First-principles data

Crystal & Space group & Case & Functional & Remark & Result \\
\hline
bare Pt(111) surface & - & ordered monolayer of the alcohol C10H5F17O (R-OH → RO* + ½ H2, R = 1H,1H,2H,2H-perfluorodecyl), areal density 3.75 nm⁻², 1-molecule supercell & rev-vdW-DF2 & - & N$_{gauche}$ in the tails 0 per cell; average number of bonds to the surface 1 per molecule; bond distance between the adsorbate O and the surface Pt 2.01 angstrom \\
non-crystalline In-Ga oxide of metal composition In:Ga = 2:1 & - & In atom (with a share of the trapped electrons; neighbours O at 2.06, 2.08, 2.29, 2.29 and 2.55 Å; nearest metal In at 2.83 Å; 2.67 Å from the defect) at interstitial H (charge -1; as a hydroxyl; nearest metals Ga at 2.5 Å, In at 2.6 Å, In at 2.7 Å, Ga at 2.8 Å and In at 3.5 Å) & r²SCAN & a learned potential made the glass; it may ionize in a larger cell; metals trap two of the electrons, and in HSE06 such forms are almost never as stable as charge +1 & s-electron gain inside the atomic sphere vs. the same atom with no defect 0.07 \\
hexagonal Ru & P6$_3$/mmc, hexagonal & random distribution of Mo on the Ru sublattice, defect-to-lattice-site ratio 6.2:100 & GGA-PBEsol & - & electronic density of states at the Fermi energy, N(E$_F$) 0.77 states/(eV atom) \\
gas-phase ion-pair formation e⁻ + Me2S2 → SMe⁺ (rearranged) + SMe⁻ + e⁻ & - & parent molecule: dimethyl disulfide & ωB97M-V//ωB97X-D3(BJ) & not checked against measurements & thermodynamic threshold energy at 0 K 8.79 eV \\
TDMAHf adsorbed on clean TiC(100) & - & 0.82 intact molecules per nm² & vdW-DF2 & - & closest bonding distance of adsorbate Hf to surface C 2.52 angstrom \\
hexagonal Os & P6$_3$/mmc, hexagonal & free-standing (0001) slab, 0.65 nm thick,, slab of 3 atomic layers, ordered Cl adlayer (7.7 atoms/nm²) on the top surface, 300 K, transport along [1$\bar{1}$00] & PBEsol + non-self-consistent spin-orbit coupling on rescaled r2SCAN geometries & not checked against measurements; the adsorbed atoms are so close that they probably repel and overlap & ballistic conductance per unit width for a Fermi level shift of -0.2 eV 10.5 G₀/nm; ballistic conductance per unit width for a Fermi level shift of -0.1 eV 10.0 G₀/nm; ballistic conductance per unit width for a Fermi level shift of +0.1 eV 9.85 G₀/nm; ballistic conductance per unit width for a Fermi level shift of +0.2 eV 9.87 G₀/nm \\
the aqueous conversion of [WF3(OH)2(H2O)]⁻ (octahedral, triplet) to [WF3(OH)2]⁻ (trigonal bipyramidal, triplet) & - & balanced by liquid water & LC-ωPBE-D3(BJ)/SMD//B3LYP-D4 with no outer waters & not checked against measurements; a species may have a lower form & ΔG° at 25 °C 16.2 kJ mol⁻¹ \\
ZrN & Fm-3m & free-standing 2.98 nm thick (100) film, 13 atomic layers, 300 K, current along [001] & r²SCAN & not checked against measurements & ballistic conductance per unit width for a Fermi level shift of -0.2 eV 34.8 G₀/nm; ballistic conductance per unit width for a Fermi level shift of -0.1 eV 35.8 G₀/nm; ballistic conductance per unit width for a Fermi level shift of +0.1 eV 36.8 G₀/nm; ballistic conductance per unit width for a Fermi level shift of +0.2 eV 38.2 G₀/nm \\
c-In$_2$O$_3$ & - & Se$_{O}$ defect, N↑ − N↓ equivalent to 0 μB at q = +2 and 1 μB at q = +1 & HSE & one charge is never the lowest (negative U); from an extrapolated curve; such values missed their lab check & reorganization energy in charge state +1, from the optimized geometry of charge state +2 1.52 eV; Huang–Rhys factor in charge state +1, starting from the geometry of charge state +2 66 \\
low-cristobalite SiO$_2$(101) carrying 4.9 single (Q³) SiOH groups per 100 Å² & - & reaction O-GaMe2* + iPrOH → O-GaMe(OiPr)* + CH4 (co-reactant's ligand exchange; following O-H* + GaMe3 → O-GaMe2* + CH4; the grafted Ga is bonded to one O and one OH of the surface), periodic cell with a 1.63 nm² cross section & r2SCAN+rVV10 & - & lower bound on the magnitude of the unstable-mode frequency at the transition state 1224 cm^-1 \\
single Hf adatom on clean TaC(100) & - & - & transition-state theory on rev-vdW-DF2 with r2SCAN+rVV10's prefactor & the same calculation in r2SCAN+rVV10 missed its lab check on barriers; only a scale, as the barrier is under 3 kT & k$_{hop}$ per path along the easiest direction (T = 250 °C) 6.5e+10 s⁻¹; k$_{hop}$ per path along the easiest direction (T = 400 °C) 1.2e+11 s⁻¹ \\
monoclinic HfO$_2$ & - & W$_{Hf}$-H$_{i}$ complex, N↑ − N↓ equivalent to 1 μB at q = 0 and 2 μB at q = -1 & DD-r2SCAN & such values missed their lab check & vertical emission energy for radiative electron capture at charge state 0 0.27 eV; vertical defect-to-conduction-band transition energy, initial charge -1 2.95 eV \\
cubic BN & - & Ni$_{B}$ defect, charge -1, spin 1, about Cs symmetry, nucleus: B with 4 N at 1.50 to 1.59 Å, 2.54 Å from the atom with the most spin, mean of 2 alike & HSE & - & C$_Q$(¹¹B) -0.60 MHz; η$_Q$ 0.58; Voronoi atomic spin population ρ 0.007 electrons; s-projected spin magnetization within the atom's PAW sphere 0.001 electrons; p-orbital spin population in the atom's PAW sphere 0.002 electrons \\
AlN & - & Mg$_{Al}$-V$_{Al}$ complex, charge -1, spin 3/2, about Cs symmetry, nucleus: N with 3 Al at 1.84 Å, 3.23 Å from the atom with the most spin & r2SCAN on HSE06 geometries & - & ¹⁴N nuclear quadrupole coupling constant 2.26 MHz; Voronoi atomic spin population ρ 0.381 electrons \\
bare Cu(110) surface & - & ordered monolayer of the phosphonic acid C4H11O3P (R-PO(OH)2 → RPO3H* + ½ H2, R = butyl), areal density 3.19 nm⁻², 2-molecule supercell & BEEF-vdW on rev-vdW-DF2 geometries & not checked against measurements; a thicker slab binds a little more weakly & ΔE$_{rxn}$ per molecule (vs uncoated surface + gas, negative if favourable) -1.57 eV \\
cubic C & Fd$\bar{3}$m, cubic & Mg$_{C}$-Sn$_{C}$ complex, ground-state configuration in each charge state & r²SCAN & - & algebraically smallest eigenvalue of P$_{ij}$, the elastic dipole tensor, in the +1 charge state with E$_F$ at the valence-band edge (positive if the crystal expands) 34.1 eV; intermediate principal double-force moment of the defect (elastic dipole, positive = expansive), charge +1, Fermi level at the top of the valence band 75.4 eV; largest elastic dipole eigenvalue at charge +1, Fermi energy at the valence-band maximum (positive if the lattice expands) 82.6 eV \\